DFT results

[r²SCAN+rVV10] N2OTi6(211) in #136: surface energy σ = 2.8 J m⁻²
[PBEsol] Fe5Pd7(111) in #123: surface energy σ = 2.2 J m⁻²
[r2SCAN] Co2FeMnP2(121) in #26: surface energy σ = 1.7 J m⁻²
[r2SCAN] Cu2Au in P-3m1, (0001) surface: surface energy σ = 1.1 J m⁻²
[r²SCAN+rVV10] PN5S3F2 in R3m, (02-21) surface: surface energy σ = 0.1 J m⁻²
[r2SCAN] SSbSc3(33-1) in #15: surface energy σ = 0.9 J m⁻²
[r2SCAN] CaSe3(210) in #113: surface energy σ = 0.3 J m⁻²
[r²SCAN+rVV10] Ba4Si2Te5Se3 in P1, (01-1) surface: surface energy σ = 0.3 J m⁻²
[r2SCAN] C15 Fe2Hf(110) in #227: surface energy σ = 2.7 J m⁻²
[r²SCAN+rVV10] BeIn2Se4(001) in #121: surface energy σ = 0.6 J m⁻²
[r2SCAN] Au5Ca(100) in #216: surface energy σ = 0.9 J m⁻²
[r2SCAN] B15Cu16Se32Tl(110) in #82: surface energy σ = 0.2 J m⁻²
[r2SCAN] Ta2Ni3 in I4/mmm, (112) surface: surface energy σ = 2.5 J m⁻²
[r²SCAN+rVV10] CuAu-I ordered In0.5Ga0.5As(110): surface energy σ = 0.9 J m⁻²
[r2SCAN] CuTi3(102) in #123: surface energy σ = 2.1 J m⁻²
[r2SCAN] Fe13Ge2(110) in #12: surface energy σ = 2.3 J m⁻²